{"compound": "KRhRuCl6", "space_group": "P312", "method": "r²SCAN + spin-orbit coupling", "valence-band spin-orbit splitting ΔSO [eV]": 0.18, "spin-orbit-induced spin splitting in the valence band [meV]": 110, "spin splitting ΔCB [meV]": 0.00}
{"compound": "Zn2AuGaTe4", "space_group": "I-42m", "method": "r²SCAN + spin-orbit coupling", "valence-band spin-orbit splitting ΔSO [eV]": 0.61, "spin-orbit-induced spin splitting in the valence band [meV]": 0.00, "spin-splitting coefficient αVB [eV Å]": 0.08, "spin splitting ΔCB [meV]": 0.00, "conduction band spin splitting parameter αc [eV Å]": 0.34}
{"compound": "LiAg3HfS4", "space_group": "P-43m", "method": "r²SCAN + spin-orbit coupling", "valence-band spin-orbit splitting ΔSO [eV]": 0.067, "spin-orbit-induced spin splitting in the valence band [meV]": 0.00, "spin splitting ΔCB [meV]": 0.00}
{"compound": "Na2CdTe2", "space_group": "Ibam", "method": "r²SCAN + spin-orbit coupling", "valence-band spin-orbit splitting ΔSO [eV]": 0.80, "spin-orbit-induced spin splitting in the valence band [meV]": 0.00, "spin-splitting coefficient αVB [eV Å]": 0.00, "spin splitting ΔCB [meV]": 0.00, "conduction band spin splitting parameter αc [eV Å]": 0.00}
{"compound": "CuZn2AlTe4", "space_group": "I-42m", "method": "r²SCAN + spin-orbit coupling", "valence-band spin-orbit splitting ΔSO [eV]": 0.58, "spin-orbit-induced spin splitting in the valence band [meV]": 1, "spin-splitting coefficient αVB [eV Å]": 0.10, "spin splitting ΔCB [meV]": 0.00}
{"compound": "Li2ThSb2", "space_group": "P-3m1", "method": "r²SCAN + spin-orbit coupling", "valence-band spin-orbit splitting ΔSO [eV]": 0.53, "spin-orbit-induced spin splitting in the valence band [meV]": 0.00, "spin-splitting coefficient αVB [eV Å]": 0.00, "spin splitting ΔCB [meV]": 0.00, "conduction band spin splitting parameter αc [eV Å]": 0.00}
{"compound": "CsScS2", "space_group": "R-3m", "method": "r²SCAN + spin-orbit coupling", "valence-band spin-orbit splitting ΔSO [eV]": 0.11, "spin-orbit-induced spin splitting in the valence band [meV]": 0.00, "spin-splitting coefficient αVB [eV Å]": 0.00, "spin splitting ΔCB [meV]": 0.00, "conduction band spin splitting parameter αc [eV Å]": 0.00}
{"compound": "ZnCo2Se4", "space_group": "Fd-3m", "method": "r²SCAN + spin-orbit coupling", "valence-band spin-orbit splitting ΔSO [eV]": 0.47, "spin-orbit-induced spin splitting in the valence band [meV]": 0.00, "spin-splitting coefficient αVB [eV Å]": 0.00, "spin splitting ΔCB [meV]": 0.00, "conduction band spin splitting parameter αc [eV Å]": 0.00}
{"compound": "SrCaMgAsP", "space_group": "Cmc21", "method": "r²SCAN + spin-orbit coupling", "valence-band spin-orbit splitting ΔSO [eV]": 0.16, "spin-orbit-induced spin splitting in the valence band [meV]": 36, "spin-splitting coefficient αVB [eV Å]": 0.53, "spin splitting ΔCB [meV]": 0.00}
{"compound": "stannite Cu2HgGeS4", "method": "r²SCAN + spin-orbit coupling", "valence-band spin-orbit splitting ΔSO [eV]": 0.066, "spin-orbit-induced spin splitting in the valence band [meV]": 3, "spin-splitting coefficient αVB [eV Å]": 0.16, "spin splitting ΔCB [meV]": 0.00, "conduction band spin splitting parameter αc [eV Å]": 0.09}
{"compound": "RaZn2P2", "space_group": "I4/mmm", "method": "r²SCAN + spin-orbit coupling", "valence-band spin-orbit splitting ΔSO [eV]": 0.21, "spin-orbit-induced spin splitting in the valence band [meV]": 0.00, "spin-splitting coefficient αVB [eV Å]": 0.00, "spin splitting ΔCB [meV]": 0.00, "conduction band spin splitting parameter αc [eV Å]": 0.00}
{"compound": "CsLuS2", "space_group": "R-3m", "method": "r²SCAN + spin-orbit coupling", "valence-band spin-orbit splitting ΔSO [eV]": 0.12, "spin-orbit-induced spin splitting in the valence band [meV]": 0.00, "spin-splitting coefficient αVB [eV Å]": 0.00, "spin splitting ΔCB [meV]": 0.00, "conduction band spin splitting parameter αc [eV Å]": 0.00}
{"compound": "MgInAlTe4", "space_group": "I-4", "method": "r²SCAN + spin-orbit coupling", "valence-band spin-orbit splitting ΔSO [eV]": 0.77, "spin-orbit-induced spin splitting in the valence band [meV]": 0.00, "spin-splitting coefficient αVB [eV Å]": 0.15, "spin splitting ΔCB [meV]": 0.00, "conduction band spin splitting parameter αc [eV Å]": 0.12}
{"compound": "RaSrInSbO6", "space_group": "F-43m", "method": "r²SCAN + spin-orbit coupling", "valence-band spin-orbit splitting ΔSO [eV]": 0.018, "spin-orbit-induced spin splitting in the valence band [meV]": 0.00, "spin splitting ΔCB [meV]": 0.00}
{"compound": "Li3GaN2", "space_group": "Ia-3", "method": "r²SCAN + spin-orbit coupling", "valence-band spin-orbit splitting ΔSO [eV]": 0.010, "spin-orbit-induced spin splitting in the valence band [meV]": 0.00, "spin-splitting coefficient αVB [eV Å]": 0.00, "spin splitting ΔCB [meV]": 0.00, "conduction band spin splitting parameter αc [eV Å]": 0.00}
{"compound": "anti-Ruddlesden–Popper Ca4As2O", "method": "r²SCAN + spin-orbit coupling", "valence-band spin-orbit splitting ΔSO [eV]": 0.24, "spin-orbit-induced spin splitting in the valence band [meV]": 0.00, "spin-splitting coefficient αVB [eV Å]": 0.00, "spin splitting ΔCB [meV]": 0.00, "conduction band spin splitting parameter αc [eV Å]": 0.00}